crystal  symmetry  method  remark  result
orthorhombic SrZnO<sub>2</sub>(001) grown on orthorhombic LaBO<sub>3</sub>(011)  -  r2SCAN+rVV10 with HSE06 band edges  -  valence offset (film less substrate) 1.25 eV; conduction offset (film less substrate) -1.62 eV
Fm-3m Al(110) on Pmn21 Cu2ZnSiS4(010)  -  r2SCAN+rVV10  this method failed a lab check: work of separation  work of separation 0.829 J/m²
trigonal BaMg<sub>2</sub>P<sub>2</sub>(0001)/trigonal Pr<sub>2</sub>O<sub>3</sub>(0001) interface, lattice match 2  -  r2SCAN+rVV10  -  work of separation 1.15 J/m²; shortest distance across 1.96 Å; interface dipole 0.144 eV
B2 PrCd(100)/cubic ZnGa<sub>2</sub>O<sub>4</sub>(100) interface  -  r2SCAN+rVV10  -  shortest distance across 2.25 Å
a-Al<sub>2</sub>O<sub>3</sub> with a NiTc metal gate  -  r2SCAN meta-GGA  a learned potential made the glass; this method failed a lab check: effective work function on HfO₂  effective work function 4.34 eV
Tb<sub>3</sub>Al  Pm-3m  r2SCAN+rVV10  -  work of adhesion to Al(111) by r2SCAN+rVV10 2.51 J/m²; wetting ratio with Al(111) by r2SCAN+rVV10 1.143
β-Al1.5Ga0.5O3/β-AlIn0.5Ga0.5O3 on β-Al0.75Ga1.25O3(010)  -  a dielectric-dependent hybrid + spin-orbit coupling  this method failed a lab check: barrier for holes  hole barrier from the first layer into the second -0.0512 eV
tetragonal Ca<sub>4</sub>As<sub>2</sub>O(001) grown on cubic InP(110)  -  r2SCAN+rVV10 with HSE06 band edges  -  valence offset (film less substrate) 0.307 eV; conduction offset (film less substrate) 0.784 eV
ε-GaSe(0001) grown on rhombohedral Al<sub>4</sub>C<sub>3</sub>(0001)  -  r2SCAN+rVV10 with HSE06 band edges  -  valence offset (film less substrate) -0.829 eV; conduction offset (film less substrate) -1.19 eV
bct In(101)/B1 NdS(100) interface  -  r2SCAN+rVV10  -  work of separation 1.04 J/m²; shortest distance across 3.30 Å; contact potential 1.57 eV
Y<sub>2</sub>CuAl<sub>3</sub>  R-3m  r2SCAN meta-GGA  -  magnetic moment 0.00 μB/atom
cubic YMg(110)/fcc Cu(111) interface, lattice match 2  -  r2SCAN+rVV10  -  work of separation 2.84 J/m²; shortest distance across 2.51 Å; contact potential -1.18 eV
YSb on GaSb(001)  -  r2SCAN with HSE06 band edges  this method failed a lab check: a barrier's change between two contacts on one III–V crystal; this method failed a lab check: a barrier's change between two nitrides or other such compounds on Si or Ge  electron barrier 0.626 eV; hole barrier -0.0882 eV
In0.3125Ga0.6875As0.3125Sb0.6875/InSb0.0625As0.9375 on InSb0.0625As0.9375(001)  -  HSE06 + spin-orbit coupling  -  hole barrier from the first layer into the second 0.411 eV; calculated second layer's gap 0.207 eV
GaAs/Ga<sub>0.8125</sub>In<sub>0.1875</sub>P on GaAs(001)  -  HSE06 + spin-orbit coupling  -  electron barrier from the first layer into the second 0.190 eV; hole barrier from the first layer into the second 0.354 eV; calculated first layer's gap 1.30 eV; calculated second layer's gap 1.85 eV
orthorhombic NaAlF<sub>4</sub>(010)/cubic In<sub>2</sub>O<sub>3</sub>(110) interface  -  r2SCAN+rVV10  -  work of separation 1.13 J/m²; shortest distance across 2.21 Å; interface dipole -1.06 eV
orthorhombic Bi<sub>2</sub>SiO<sub>5</sub>(110) grown on cubic GaN(110)  -  r2SCAN+rVV10 with HSE06 band edges  -  valence offset (film less substrate) -0.991 eV; conduction offset (film less substrate) -0.257 eV
Hf<sub>5</sub>GaSn<sub>3</sub>  P6<sub>3</sub>/mcm  r2SCAN meta-GGA  -  volume 20.6 Å³/atom
a-ZrO<sub>2</sub> with a ReSi metal gate  -  r2SCAN with HSE06 band edges  a learned potential made the glass; doubtful  hole barrier 3.87 eV
Rh(111) on HfO2(100) (polar orthorhombic hafnia structure)  -  r2SCAN+rVV10  -  spacing 1.64 Å
I41/amd YSi2(101) on R-3m Bi2GeTe4(0001)  -  r2SCAN+rVV10  -  shortest distance across 2.87 Å; interface dipole -0.739 eV
Fm-3m NbN(100) on I-42m Zr3GeO8(001)  -  r2SCAN+rVV10  -  shortest distance across 1.93 Å; interface dipole -1.70 eV
α-CaF<sub>2</sub>(111) covered by trigonal ZrTe<sub>2</sub>(0001), lattice match 2  -  r2SCAN+rVV10 with HSE06 band edges  this method failed a lab check: a barrier's change between two metals on one substrate  electron barrier 4.62 eV; hole barrier 4.88 eV
hexagonal Ti(10-10)/rhombohedral CuGaO<sub>2</sub>(01-12) interface  -  r2SCAN+rVV10  this method failed a lab check: work of separation  work of separation 3.67 J/m²
cubic NiAl(110)/orthorhombic LaYO<sub>3</sub>(001) interface  -  r2SCAN+rVV10  -  shortest distance across 1.82 Å; interface dipole 2.15 eV
Cmc21 Ca3Ti2O7(110) on Cmcm Ta3N5(110)  -  r2SCAN+rVV10  -  work of separation 1.67 J/m²; shortest distance across 1.93 Å; interface dipole -1.87 eV
trigonal CaI<sub>2</sub>(0001)/hexagonal BaAgP(11-20) interface, lattice match 2  -  r2SCAN+rVV10  -  work of separation 0.290 J/m²; shortest distance across 3.84 Å; interface dipole -0.186 eV
AlP<sub>0.625</sub>As<sub>0.375</sub>/GaP on GaAs<sub>0.4375</sub>P<sub>0.5625</sub>(001)  -  HSE06 + spin-orbit coupling  -  electron barrier from the first layer into the second 0.318 eV; hole barrier from the first layer into the second -0.430 eV; calculated first layer's gap 2.07 eV; calculated second layer's gap 1.95 eV
hexagonal NbSe<sub>2</sub>(0001)/trigonal CaMg<sub>2</sub>As<sub>2</sub>(0001) interface  -  r2SCAN+rVV10  -  shortest distance across 2.65 Å; interface dipole 1.77 eV
tetragonal AlGaAs<sub>2</sub>(100) [zincblende (110)] covered by cubic TaIr<sub>3</sub>(110)  -  r2SCAN+rVV10 with HSE06 band edges  this method failed a lab check: a barrier's change between two metals on one substrate  electron barrier 0.934 eV; hole barrier 0.816 eV
bct In(110)/tetragonal ZrSiSe(001) interface, lattice match 2  -  r2SCAN+rVV10  -  work of separation 0.519 J/m²; shortest distance across 2.92 Å; contact potential -0.971 eV
B2 TlCl(110)/hexagonal MoTe<sub>2</sub>(0001) interface  -  r2SCAN+rVV10  -  work of separation 0.325 J/m²; shortest distance across 3.59 Å; interface dipole 0.141 eV